- TcCs2Br6 (Fm-3m): r²SCAN+rVV10 E_above_hull 0.0 meV atom⁻¹, energy of cohesion 3.27 eV per atom, D_calc 4.67 g/cm³
- FeCrTa2 (Fm-3m): r2SCAN magnetic moment 0.0 μB per atom
- Au4La3Ba (Pm): r2SCAN total DOS at the Fermi energy calculated with SOC 0.89 per eV per atom
- ZnCu2MgSr2 (Ibam): r2SCAN principal component of the electric field gradient at the strontium site 1.90 ×10²¹ V/m², asymmetry parameter η of the Sr EFG tensor 0.77, absolute value of the nuclear quadrupole coupling constant of strontium 14.0 MHz, highest zero-field quadrupole resonance frequency of the Sr nuclei 2.21 MHz, principal component of the electric field gradient at the magnesium site 0.64 ×10²¹ V/m², asymmetry parameter η of the Mg EFG tensor 0.29